{"formula": "NbVMn2", "sg": "P4/mmm", "xc": "DFT (PBEsol)", "length of lattice vector a [Å]": 2.933, "lattice parameter c [Å]": 5.892, "calculated density [g cm⁻³]": 8.311, "mean NN distance [Å]": 2.520, "shortest interatomic distance [Å]": 2.495}
{"formula": "tantalum vanadium germanide (TaV₂Ge₆)", "sg": "C222", "xc": "DFT (r2SCAN)", "length of lattice vector a [Å]": 4.869, "cell parameter along the b axis [Å]": 8.377, "lattice parameter c [Å]": 6.624}
{"formula": "Cd8 S5 Se1 Te2", "sg": "Pmm2", "case": "substitutional As on the Te site (AsTe), on 1 of 4 sublattice sites", "xc": "DFT (r2SCAN)", "length of lattice vector a [Å]": 4.229, "cell parameter along the b axis [Å]": 8.537, "lattice parameter c [Å]": 12.24, "average distance from the dopant site to its 4 nearest neighbors [Å]": 2.617, "ΔV/V (per-atom volumes) [%]": -1.519}
{"formula": "Hf₄Mn intermetallic", "sg": "I4/m", "xc": "DFT (r2SCAN)", "length of lattice vector a [Å]": 7.807, "lattice parameter c [Å]": 3.230}
{"formula": "alpha-SnS", "case": "substitutional Se on the S site (SeS), on 1 of 16 sublattice sites", "xc": "DFT (r2SCAN)", "length of lattice vector a [Å]": 11.40, "cell parameter along the b axis [Å]": 3.965, "lattice parameter c [Å]": 4.570, "average distance from the dopant site to its 3 nearest neighbors [Å]": 2.755, "ΔV/V (per-atom volumes) [%]": 0.678}
{"formula": "silver mercury gallium sulfide (AgHg₂GaS₄)", "sg": "I4̄2m", "case": "substitutional Pb on the Ag site (PbAg), on 1 of 4 sublattice sites", "xc": "DFT (r2SCAN)", "length of lattice vector a [Å]": 5.956, "lattice parameter c [Å]": 11.12, "average distance from the dopant site to its 4 nearest neighbors [Å]": 2.830, "ΔV/V (per-atom volumes) [%]": 3.692}
{"formula": "tungsten thallium silicide (W₉Tl₂Si₁₆)", "sg": "C2", "case": "dopant pair: middle", "xc": "DFT (r2SCAN)", "length of lattice vector a [Å]": 14.17, "cell parameter along the b axis [Å]": 8.156, "lattice parameter c [Å]": 8.157, "minimum Tl–Tl separation [Å]": 3.130}
{"formula": "orthorhombic LaTaO₄", "case": "substitutional Ce on the Ta site (CeTa), on 1 of 4 sublattice sites", "xc": "DFT (PBEsol)", "length of lattice vector a [Å]": 3.983, "cell parameter along the b axis [Å]": 14.94, "lattice parameter c [Å]": 5.661, "average distance from the dopant site to its 6 nearest neighbors [Å]": 2.197, "ΔV/V (per-atom volumes) [%]": 4.010}
{"formula": "Cd1 Hg3 S2 Te2", "sg": "R3m", "case": "substitutional As on the S site (AsS) (site 2 of 2), doped with 25% arsenic", "xc": "DFT (r2SCAN)", "length of lattice vector a [Å]": 4.402, "lattice parameter c [Å]": 44.07, "average distance from the dopant site to its 4 nearest neighbors [Å]": 2.615, "ΔV/V (per-atom volumes) [%]": 0.928}
{"formula": "C3 Si2 Ti1", "sg": "P3m1", "case": "substitutional Zr on the Ti site (ZrTi), on 1 of 9 sublattice sites", "xc": "DFT (r2SCAN)", "length of lattice vector a [Å]": 3.154, "lattice parameter c [Å]": 7.902, "average distance from the dopant site to its 4 nearest neighbors [Å]": 2.126, "ΔV/V (per-atom volumes) [%]": 0.989}
{"formula": "wurtzite-derived MgGeN₂", "case": "substitutional As on the Mg site (AsMg), doped with 12.5% arsenic", "xc": "DFT (r2SCAN)", "length of lattice vector a [Å]": 5.522, "cell parameter along the b axis [Å]": 6.704, "lattice parameter c [Å]": 5.186, "average distance from the dopant site to its 4 nearest neighbors [Å]": 2.313, "ΔV/V (per-atom volumes) [%]": 2.240}
{"formula": "molybdenum arsenide (Mo₂As₃)", "sg": "P2₁/m", "xc": "DFT (r2SCAN)", "length of lattice vector a [Å]": 6.349, "cell parameter along the b axis [Å]": 3.299, "lattice parameter c [Å]": 9.038, "calculated density [g cm⁻³]": 7.643, "mean NN distance [Å]": 2.526, "cell angle beta (conventional cell) [deg]": 107.0}
{"formula": "LiAlMo2O8", "sg": "P-1", "xc": "hybrid DFT (HSE06)", "length of lattice vector a [Å]": 6.627, "cell parameter along the b axis [Å]": 6.993, "lattice parameter c [Å]": 7.302}
{"formula": "Cd1 Ge1 N2", "sg": "I4̄2d", "xc": "hybrid DFT (HSE06)", "length of lattice vector a [Å]": 4.901, "lattice parameter c [Å]": 8.656, "calculated density [g cm⁻³]": 6.808, "mean NN distance [Å]": 1.961, "shortest interatomic distance [Å]": 1.861}
{"formula": "full-Heusler FeCo₂Ge", "case": "substitutional Al on the Fe site (AlFe), on 1 of 8 sublattice sites", "xc": "DFT (r2SCAN)", "length of lattice vector a [Å]": 5.699, "average distance from the dopant site to its 8 nearest neighbors [Å]": 2.486, "ΔV/V (per-atom volumes) [%]": -0.201}
{"formula": "CoNi₂Cu intermetallic", "sg": "P4/mmm", "case": "substitutional Au on the Cu site (AuCu), on 1 of 8 sublattice sites", "xc": "DFT (PBEsol)", "length of lattice vector a [Å]": 2.478, "lattice parameter c [Å]": 7.031, "average distance from the dopant site to its 12 nearest neighbors [Å]": 2.558, "ΔV/V (per-atom volumes) [%]": 1.904}
{"formula": "Al2 In3 N3 P2", "sg": "Cm", "xc": "DFT (r2SCAN)", "length of lattice vector a [Å]": 18.58, "cell parameter along the b axis [Å]": 3.610, "lattice parameter c [Å]": 5.134, "calculated density [g cm⁻³]": 4.994, "mean NN distance [Å]": 2.091, "cell angle beta (conventional cell) [deg]": 104.0}
{"formula": "Ba2 O2 S2 Si1", "sg": "P2₁/m", "xc": "hybrid DFT (HSE06)", "length of lattice vector a [Å]": 6.587, "cell parameter along the b axis [Å]": 6.121, "lattice parameter c [Å]": 8.120}
{"formula": "Ca2 Li1 N1 Se1", "sg": "P4/mmm", "xc": "DFT (r2SCAN)", "length of lattice vector a [Å]": 4.795, "lattice parameter c [Å]": 4.009}
{"formula": "Mg3HgS4", "sg": "Pmn21", "case": "Bi substituting for Mg (site 2 of 2), 1 in 12", "xc": "DFT (r2SCAN)", "length of lattice vector a [Å]": 8.173, "cell parameter along the b axis [Å]": 7.093, "lattice parameter c [Å]": 6.649, "average distance from the dopant site to its 4 nearest neighbors [Å]": 2.836, "ΔV/V (per-atom volumes) [%]": 2.696}
{"formula": "B2 Co5 Si1", "sg": "Fmmm", "case": "substitutional Fe on the Co site (FeCo) (3-fold site), on 1 of 20 sublattice sites", "xc": "DFT (r2SCAN)", "length of lattice vector a [Å]": 7.775, "cell parameter along the b axis [Å]": 7.791, "lattice parameter c [Å]": 9.780, "average distance from the dopant site to its 3 nearest neighbors [Å]": 2.108, "ΔV/V (per-atom volumes) [%]": 0.166}
{"formula": "Ca₃Ni₂Sn₄ intermetallic", "sg": "C2/m", "xc": "DFT (r2SCAN)", "length of lattice vector a [Å]": 11.20, "cell parameter along the b axis [Å]": 4.574, "lattice parameter c [Å]": 8.668, "calculated density [g cm⁻³]": 5.524, "mean NN distance [Å]": 2.725, "cell angle beta (conventional cell) [deg]": 105.2}
{"formula": "Pd₁₂Ag₃Cu intermetallic", "sg": "P4/mmm", "xc": "DFT (r2SCAN)", "length of lattice vector a [Å]": 3.925, "lattice parameter c [Å]": 15.68}
{"formula": "Ga2 In3 P3 Sb2", "sg": "Cm", "xc": "hybrid DFT (HSE06)", "length of lattice vector a [Å]": 13.99, "cell parameter along the b axis [Å]": 4.226, "lattice parameter c [Å]": 10.34, "calculated density [g cm⁻³]": 5.103, "mean NN distance [Å]": 2.510, "cell angle beta (conventional cell) [deg]": 119.1}